DFT results

| Compound | Space group | System | Functional | DOS within ~0.4 eV of E_F [states/eV per atom] |
|---|---|---|---|---|
| CaPdIn5 | P4/mmm, no. 123 | - | r2SCAN+SOC | 0.331 |
| La2CuIn7 | P4mm | neutral In vacancy (site 3 of 5), 30-atom cell | DFT (PBEsol) | 0.411 |